Computed values

[r2SCAN with spin–orbit coupling] 2H beta-GaSe, conduction electrons: Seebeck coefficient at 300 K and a carrier concentration of 1e+18 cm⁻³ = -484 μV/K, Seebeck coefficient at 300 K and a carrier concentration of 1e+19 cm⁻³ = -294 μV/K, Seebeck coefficient at 300 K and a carrier concentration of 1e+20 cm⁻³ = -144 μV/K, Seebeck coefficient at 300 K and a carrier concentration of 1e+21 cm⁻³ = -49 μV/K
[HSE06 with spin–orbit coupling] monoclinic Cs1 S2 Sb1 [P2_1/c], hole carriers: Seebeck coefficient at 300 K and a carrier concentration of 1e+18 cm⁻³ = 720 μV/K, Seebeck coefficient at 300 K and a carrier concentration of 1e+19 cm⁻³ = 521 μV/K, Seebeck coefficient at 300 K and a carrier concentration of 1e+20 cm⁻³ = 325 μV/K, Seebeck coefficient at 300 K and a carrier concentration of 1e+21 cm⁻³ = 134 μV/K